1. low-density non-crystalline InGaZnO4 (mass density 4.75 g/cm³), O atom (neighbours Ga at 1.86 Å (which has 4 O), In at 2.04 Å (5 O), In at 2.12 Å (4 O); 2.6 Å from the defect) at an O vacancy holding one H (charge 0; as H on metal; the missing O was bonded to 2 In and 1 Ga; nearest metals Ga at 1.7 Å, In at 2.7 Å, Zn at 3.3 Å, Ga at 3.3 Å and In at 3.4 Å): HSE06 on r2SCAN geometries (remark: not checked against measurements; a learned potential made the glass) ¹⁷O a_iso -52.6 MHz, principal ¹⁷O hyperfine coupling constant of smallest magnitude -42.7 MHz, oxygen-17 principal hyperfine parameter A of intermediate magnitude -42.9 MHz, principal ¹⁷O HFCC (largest in magnitude) -72.1 MHz